[RPBE] ScTi4N6 (Cmcm), (130) surface: energy of hydrogen adsorption with the revised Perdew–Burke–Ernzerhof (RPBE) functional = -0.61 eV, OH adsorption energy (RPBE) = -0.46 eV, RPBE adsorption energy of H relative to that of OH = -0.15 eV
[RPBE] CsCl-type RuSi, (100) surface plane, slab: large: energy of hydrogen adsorption with the revised Perdew–Burke–Ernzerhof (RPBE) functional = 0.04 eV
[RPBE] WNi6Sn (P-3m1), (0001) surface, slab: large: energy of hydrogen adsorption with the revised Perdew–Burke–Ernzerhof (RPBE) functional = -0.34 eV, energy of chlorine adsorption with the revised Perdew–Burke–Ernzerhof (RPBE) functional = -0.60 eV, RPBE adsorption energy of H relative to that of Cl = 0.25 eV
[RPBE] NiPtSn (P63/mmc), (0001) surface plane: energy of hydrogen adsorption with the revised Perdew–Burke–Ernzerhof (RPBE) functional = 0.11 eV